Calculated properties

When Li8SnPbO8 [Amm2] is calculated with MACE-MPA-0 (machine-learned potential), the lowest optical-branch frequency at the BZ center (negative for an imaginary mode) is 92.65 cm-1. When MoAu3 [R-3m] is calculated with MACE-MPA-0 (machine-learned potential), the lowest optical-branch frequency at the BZ center (negative for an imaginary mode) is 36.60 cm-1. We ran MACE-MPA-0 (machine-learned potential) on In2GaBAs4 [I-42m] and found that its lowest optical-branch frequency at the BZ center (negative for an imaginary mode) is 70.36 cm-1. When CdHgSTe [P3m1] (under biaxial strain of +1.5% in the (11-20) plane) is calculated with DFT-PBEsol, the lowest optical-branch frequency at the BZ center (negative for an imaginary mode) is 25.51 cm-1. We ran PET-OMAD-S (machine-learned potential) on In2GaAl2As5 [I-4m2] and found that its lowest optical-branch frequency at the BZ center (negative for an imaginary mode) is 43.62 cm-1. We ran PET-OMat-S (machine-learned potential) on Ta5Ni [C2/m] and found that its lowest optical-branch frequency at the BZ center (negative for an imaginary mode) is 98.51 cm-1. When MoP [P63/mmc] (+2% biaxial strain in the (0001) plane, other dimensions held) is calculated with DFT-r2SCAN, the lowest optical-branch frequency at the BZ center (negative for an imaginary mode) is 156.7 cm-1. We ran EAM (force field) on Co4Cu3Ni [Immm] and found that its lowest optical-branch frequency at the BZ center (negative for an imaginary mode) is 140.2 cm-1. When Sc3As2Te [P-3m1] is calculated with PET-MAD-S 1.6 (machine-learned potential), the lowest optical-branch frequency at the BZ center (negative for an imaginary mode) is 94.91 cm-1. When TaCu4Al5 [P4/mmm] is calculated with PET-OMat-S (machine-learned potential) (remark: doubtful: it relaxed to a cell whose proportions differ from the given one's by over 8%), the lowest optical-branch frequency at the BZ center (negative for an imaginary mode) is 52.34 cm-1. We ran DFT-PBEsol on Sn2SiGeO8 [I-4m2] and found that its lowest optical-branch frequency at the BZ center (negative for an imaginary mode) is 103.8 cm-1, its mean clamped-ion dielectric constant is 4.219 and its long-wavelength refractive index n_∞ averaged over polarisation directions is 2.054. When C4H21NO6 [P21/m] (1 GPa) is calculated with rVV10, the lowest optical-branch frequency at the BZ center (negative for an imaginary mode) is 44.44 cm-1. We ran r2SCAN+D3(BJ) on C18H10Cl2O2S2 [P-1] ([100] axis strained uniaxially by -2.4%) and found that its lowest optical-branch frequency at the BZ center (negative for an imaginary mode) is 57.39 cm-1. When Hf3Rh2PtAl3 [P-62m] is calculated with SevenNet-0 (machine-learned potential) (remark: doubtful: it relaxed to a cell whose proportions differ from the given one's by over 8%), the lowest optical-branch frequency at the BZ center (negative for an imaginary mode) is 64.67 cm-1. When Ca3La6BC2Ga3 [C2/m] is calculated with MACE-MPA-0 (machine-learned potential), the lowest optical-branch frequency at the BZ center (negative for an imaginary mode) is -31.15 cm-1. We ran AM05 on divanadium carbide [P-3m1] and found that its lowest optical-branch frequency at the BZ center (negative for an imaginary mode) is 231.4 cm-1. When AuCu7 [Fm-3m] is calculated with MACE-MPA-0 (machine-learned potential), the lowest optical-branch frequency at the BZ center (negative for an imaginary mode) is 77.88 cm-1. When BeHg3SeTe3 [Amm2] is calculated with DFT-PBEsol, the lowest optical-branch frequency at the BZ center (negative for an imaginary mode) is 18.04 cm-1. When ScYAl2O6 [P-3m1] is calculated with MACE-MPA-0 (machine-learned potential), the lowest optical-branch frequency at the BZ center (negative for an imaginary mode) is 120.7 cm-1. When ZrCoGe [P63/mmc] is calculated with DFT-PBEsol, the lowest optical-branch frequency at the BZ center (negative for an imaginary mode) is -122.6 cm-1. When Ta3Zr3VBi2 [P-62m] is calculated with PET-OMat-S (machine-learned potential), the lowest optical-branch frequency at the BZ center (negative for an imaginary mode) is 52.51 cm-1. We ran EAM (force field) on Fe4Ni3Pt2 [Imm2] and found that its lowest optical-branch frequency at the BZ center (negative for an imaginary mode) is 92.31 cm-1. We ran DFT-PBEsol on BaHfAs2O8 [P-3m1] and found that its lowest optical-branch frequency at the BZ center (negative for an imaginary mode) is -55.95 cm-1. When Sn2Ge4SeTe5 [C2/m] is calculated with SevenNet-0 (machine-learned potential), the lowest optical-branch frequency at the BZ center (negative for an imaginary mode) is -58.16 cm-1. We ran DFT-PBEsol on KCaBi [P4/nmm] and found that its lowest optical-branch frequency at the BZ center (negative for an imaginary mode) is 53.49 cm-1. When La3Pb7 [Cmmm] is calculated with DFT-r2SCAN, the lowest optical-branch frequency at the BZ center (negative for an imaginary mode) is 27.31 cm-1. We ran PET-OMAD-S (machine-learned potential) on Ag3Al4 [R-3m] and found that its lowest optical-branch frequency at the BZ center (negative for an imaginary mode) is 50.85 cm-1. When FeCo7 [P-6m2] is calculated with DFT-PBEsol, the lowest optical-branch frequency at the BZ center (negative for an imaginary mode) is 133.1 cm-1. We ran DFT-PBEsol on Ru3GaGe2 [P6/mmm] and found that its lowest optical-branch frequency at the BZ center (negative for an imaginary mode) is -117.3 cm-1. When CaZrO3 [R-3c] is calculated with MACE-MPA-0 (machine-learned potential), the lowest optical-branch frequency at the BZ center (negative for an imaginary mode) is -133.4 cm-1. We ran DFT-PBEsol on layered lithium chromium oxide ([0001] axis strained uniaxially by +0.8%) (remark: not the ground state) and found that its lowest optical-branch frequency at the BZ center (negative for an imaginary mode) is 222.0 cm-1. We ran SevenNet-l3i5 (machine-learned potential) on CrPt12 [Im-3] (remark: not the ground state) and found that its lowest optical-branch frequency at the BZ center (negative for an imaginary mode) is 72.46 cm-1.